compound & space group & theory & result \\
\hline
alpha-AgGaO$_{2}$ & R-3m & Boltzmann equation in r2SCAN & ratio of coherence conductivity κ$_{c}$ to total lattice thermal conductivity κ$_{L}$ at 300 K (BTE with the r2SCAN functional) 0.73 %; ratio of largest to smallest principal lattice thermal conductivity at 300 K from the phonon Boltzmann equation at the r²SCAN level 1.42; lattice contribution to the thermal conductivity along the least conducting axis at 300 K, calculated by solving the BTE with the r²SCAN functional 20.37 W/m-K; mean phonon Γ/ω at 300 K (r2SCAN BTE) 1.50 %; average κ$_{L}$ (r2SCAN, 300 K) 23.2 W/m-K \\
Cd$_{2}$TeSe & R3m & Boltzmann equation in r2SCAN+rVV10 & ratio of coherence conductivity κ$_{c}$ to total lattice thermal conductivity κ$_{L}$ at 300 K (BTE with the r2SCAN functional) 2.00 %; ratio of largest to smallest principal lattice thermal conductivity at 300 K from the phonon Boltzmann equation at the r²SCAN level 1.02; lattice contribution to the thermal conductivity along the least conducting axis at 300 K, calculated by solving the BTE with the r²SCAN functional 3.49 W/m-K; mean phonon Γ/ω at 300 K (r2SCAN BTE) 3.20 %; direction-averaged lattice thermal conductivity κ$_{L}$ at 300 K from dispersion-corrected r2SCAN 3.5 W/m-K \\